Computed values

BaMgAu₂Al₂ intermetallic (P-3m1, No. 164), La_Ba center, 1 out of 9 by r²SCAN → density of states within about 0.4 eV of the Fermi energy 0.413 states/eV per atom
LaPdGeP (P4/nmm) by rMS-RPBEl → density of states within about 0.4 eV of the Fermi energy 0.482 states/eV per atom
CuAu-type copper indium disulfide, Se_In center, 1 out of 8 by HISS → calculated widest gap in the density of states around E_F 0.990 eV, calculated energy of the lowest unoccupied state relative to the highest occupied state 0.594 eV, net spin magnetisation per cell 1 μB, maximum spin magnetic moment on a single atom 0.348 μB; vs measured: undoped CuInS2 (chalcopyrite): band gap 1.5 eV (direct, rounded value)
P2 Pd7 Sn1 Te2 (I4/mmm, No. 139) by r²SCAN → density of states within about 0.4 eV of the Fermi energy 0.380 states/eV per atom